DFT results

GGA-PBEsol predicts that TlBiS2 (R-3m) (-3.6% uniaxial strain along [11-20], other dimensions held) has an average nearest-neighbor distance ⟨d$_{NN}$⟩ of 2.863 angstrom, a minimum first-shell distance around Bi of 2.798 angstrom and a distance from Bi to its farthest first-shell neighbor of 2.826 angstrom.

LDA gives perovskite MoNaO$_3$ a Hill shear modulus of 106.7 GPa, a Hill-averaged Young's modulus of 276.2 GPa, an elastic stiffness c11 of 483.1 GPa, an elastic stiffness c12 of 94.45 GPa, an elastic stiffness c44 of 69.74 GPa and a ν$_H$ of 0.294.

HSE06@PBE gives Li2IrO3 (C2/m) a calculated band gap of 1.68 eV.

PET-OMat-S (machine-learned potential) predicts that Ta3V8W (R3m) (-2.4% biaxial strain in the (0001) plane) has an energy relative to the unstrained structure of 14.44 meV per atom and a mean biaxial stress (tension positive) of -7.002 GPa.

PET-OMat-S (machine-learned potential) predicts that B20 ruthenium monosilicide (-1.5% uniaxial strain parallel to [111]) (remark: without LO-TO splitting) has a highest-frequency Γ mode without LO–TO splitting of 442 1/cm.

GGA-PBE predicts that Hf$_4$N$_5$Ti (C2/m) (strained +3% in shear between [010] and [001]) has a N(E) within ~0.2 eV of E$_F$ of 0.366 states/eV per atom, an energy relative to the unstrained structure of 6.015 meV per atom and a τ of 5.624 GPa.

rev-vdW-DF2 predicts that platinum ditelluride (P$\bar{3}$m1) (remark: without LO-TO splitting) has a highest-frequency Γ mode without LO–TO splitting of 164 1/cm.

PBE+D3(BJ) gives NbAsI (P3m1) a mean atomic volume of 22.9 A^3/atom.